DFT results

polar orthorhombic (Pca21) Hf0.5Zr0.5O2 with Ca on 6.25% of the cation sites and Ta on 12.5% of the cation sites, stress-free, one quasi-random Hf13Zr13Ta4Ca2O64 cell
functional: r²SCAN+rVV10
mean static relative permittivity at constant strain: 24.2
εa at fixed strain (static, long axis): 21.1
low-frequency dielectric constant along [010], clamped cell: 26.4
clamped static relative permittivity along the polar axis c: 25.0

Ca-Nb co-doped m-HfO₂ (P21/c), 6.25 cat% Ca and 12.5 cat% Nb, relaxed lattice parameters and positions (zero stress), one Hf₂₆Nb₄Ca₂O₆₄ SQS, no configurational averaging
functional: HSE06
mean static relative permittivity at constant strain: 18.6
lowest principal low-frequency permittivity at constant strain, electronic plus ionic: 15.2
median principal value of the static relative permittivity tensor, constant strain: 19.3
highest principal static k value at fixed strain: 21.1

polar orthorhombic (Pca2_1) ZrO₂, Sr on 3.12% of cation sites, compensating O vacancies on 1.56% of O sites, uncompensated O vacancies on 1.56% of O sites, relaxed lattice parameters and positions (zero stress), one Zr₃₁SrO₆₂ SQS, no configurational averaging
functional: LDA
remark: not checked against measurements
mean static relative permittivity at constant strain: 25.3
mean electronic dielectric constant: 5.66
εa at fixed strain (static, long axis): 21.6
low-frequency dielectric constant along [010], clamped cell: 26.5
clamped static relative permittivity along the polar axis c: 27.8

perovskite SrTiO3 with 2 Er for Ti and 1 O vacancy in 8 formula units, lowest arrangement found, stress-free, space group P1, pseudocubic axes a ≤ b ≤ c, single domain at 0 K and fixed strain
functional: LDA
remark: the same calculation in r2SCAN+rVV10 missed its lab check; the cell is polar, so this may be a frozen ferroelectric's response; omits the quantum motion that keeps real SrTiO3 non-polar
directionally averaged static relative permittivity εr: 36.5
εs along a: 34.9
b-axis static k value: 47.3
static relative permittivity along the c axis: 27.3

polar Pca2₁ phase of HfO₂ with 6.25 cat.% Ag and compensating vacancies on 4.69% of O sites, relaxed lattice parameters and positions (zero stress), one Hf₃₀Ag₂O₆₁ SQS, no configurational averaging
functional: HSE06
mean static relative permittivity at constant strain: 22.5
εa at fixed strain (static, long axis): 19.7
low-frequency dielectric constant along [010], clamped cell: 21.8
clamped static relative permittivity along the polar axis c: 25.9

monoclinic (P21/c) Hf0.5Zr0.5O2 with Sr on 6.25% of the cation sites and W on 6.25% of the cation sites, stress-free, one quasi-random Hf14Zr14Sr2W2O64 cell
functional: HSE06
mean static relative permittivity at constant strain: 21.1
lowest principal low-frequency permittivity at constant strain, electronic plus ionic: 16.9
median principal value of the static relative permittivity tensor, constant strain: 21.6
highest principal static k value at fixed strain: 24.7

tetragonal P42/nmc ZrO₂ co-doped with Al on 6.25% of cation sites and H on 3.12% of anion sites, relaxed lattice parameters and positions (zero stress), one Zr₃₀Al₂O₆₂H₂ SQS, no configurational averaging
functional: r²SCAN
remark: the same calculation in r2SCAN+rVV10 missed its lab check
mean static relative permittivity at constant strain: 45.5
lowest principal low-frequency permittivity at constant strain, electronic plus ionic: 18.0
median principal value of the static relative permittivity tensor, constant strain: 39.6
highest principal static k value at fixed strain: 78.7

polar orthorhombic (Pca21) ZrO2 with V on 6.25% of the cation sites and N on 3.12% of the anion sites, stress-free, one quasi-random Zr30V2O62N2 cell
functional: r²SCAN
mean static relative permittivity at constant strain: 27.9
εa at fixed strain (static, long axis): 22.4
low-frequency dielectric constant along [010], clamped cell: 30.0
clamped static relative permittivity along the polar axis c: 31.3

rs-SrO (16-f.u. supercell, 1 Sr replaced with Ba), stress-free, space group Im-3m, pseudocubic axes a ≤ b ≤ c, single domain at 0 K and fixed strain
functional: PBEsol
remark: the same calculation in r2SCAN+rVV10 missed its lab check
directionally averaged static relative permittivity εr: 21.7
εs along a: 21.7
b-axis static k value: 21.7
static relative permittivity along the c axis: 21.7

(V, Li) co-doped rutile TiO₂ with 3 V and 1 Li on Ti sites in 16 formula units, lowest-energy configuration found, relaxed at zero stress, space group Cm, ideal rutile axes a ≤ b, single domain, clamped, 0 K
functional: LDA
remark: the same calculation in r2SCAN+rVV10 missed its lab check; functionals disagree on whether it's polar; the cell is polar, so this may be a frozen ferroelectric's response; undoped rutile TiO2 comes out much too soft
directionally averaged static relative permittivity εr: 178
εs along a: 189
b-axis static k value: 189
static relative permittivity along the c axis: 156

perovskite superlattice with BaTiO₃ and CaTiO₃ layered parallel to the (111) plane, 2 and 2 cation planes in turn, stress-free, space group R3, pseudocubic axes a ≤ b ≤ c, single domain at 0 K and fixed strain
functional: LDA
remark: the same calculation in r2SCAN+rVV10 missed its lab check; the cell is polar, so this may be a frozen ferroelectric's response
directionally averaged static relative permittivity εr: 77.7
out-of-plane εs: 63.3
εs along a: 77.7
b-axis static k value: 77.7
static relative permittivity along the c axis: 77.7

polar Pca2₁ phase of Hf₀.₅Zr₀.₅O₂ with 12.5 cat.% Ta and N on 6.25% of anion sites, relaxed lattice parameters and positions (zero stress), one Hf₁₄Zr₁₄Ta₄O₆₀N₄ SQS, no configurational averaging
functional: LDA
mean static relative permittivity at constant strain: 24.2
εa at fixed strain (static, long axis): 21.6
low-frequency dielectric constant along [010], clamped cell: 26.0
clamped static relative permittivity along the polar axis c: 24.9

polar orthorhombic (Pca21) HfO2 with Mg on 6.25% of the cation sites and W on 6.25% of the cation sites, stress-free, one quasi-random Hf28Mg2W2O64 cell
functional: r²SCAN
mean static relative permittivity at constant strain: 22.8
εa at fixed strain (static, long axis): 19.8
low-frequency dielectric constant along [010], clamped cell: 24.9
clamped static relative permittivity along the polar axis c: 23.9

tetragonal P42/nmc phase of HfO₂ with sulfur on 1.56% of the anion sites, variable-cell relaxation to zero stress, Hf₃₂O₆₃S supercell
functional: r²SCAN+rVV10
remark: this method missed its lab check; the tetragonal cell is distorted, and is tetragonal only on average; the cell is held, and may deform if free; functionals disagree widely
mean static relative permittivity at constant strain: 57.6
lowest principal low-frequency permittivity at constant strain, electronic plus ionic: 18.0
median principal value of the static relative permittivity tensor, constant strain: 39.3
highest principal static k value at fixed strain: 115.5

monoclinic (P21/c) ZrO2 with Sn on 6.25% of the cation sites, clamped to the polar phase's (111) plane at 0% biaxial strain, in its own lowest orientation, one quasi-random Zr30Sn2O64 cell
functional: r²SCAN+rVV10
remark: not checked against measurements; the monoclinic phase is strongly distorted
mean static relative permittivity at constant strain: 26.2
static out-of-plane κ at fixed strain, long axis ≈55° and twofold axis ≈55° from the film normal, normal within its acute angle: 22.4
mean electronic dielectric constant: 4.83
lowest principal low-frequency permittivity at constant strain, electronic plus ionic: 16.6
median principal value of the static relative permittivity tensor, constant strain: 24.3
highest principal static k value at fixed strain: 37.6

perovskite superlattice with BaTiO₃ and BaSnO₃ layered parallel to the (111) plane, 1 and 1 cation planes in turn, stress-free, space group Fm-3m, pseudocubic axes a ≤ b ≤ c, single domain at 0 K and fixed strain
functional: PBEsol
remark: the same calculation in r2SCAN+rVV10 missed its lab check
directionally averaged static relative permittivity εr: 32.4
out-of-plane εs: 32.4
εs along a: 32.4
b-axis static k value: 32.4
static relative permittivity along the c axis: 32.4